Calculated properties

[La(H3SiO4)(OH)(H2O)6]⁺ in aqueous solution, square antiprismatic, singlet, ligand bound by 1 O, protonated at O ×3; ligand, in any protonation state: silicate
functional: B3LYP-D4/C-PCM with 12 explicit outer waters
mean lanthanum–ligand oxygen bond length: 2.439 Å
mean La–O(hydroxido) bond length: 2.485 Å
mean lanthanum–oxygen distance for inner-sphere water ligands: 2.713 Å
no. of H-bonds donated to outer H₂O: 12
hydrogen-bond number NHB (donor: outer waters, acceptor: solute): 8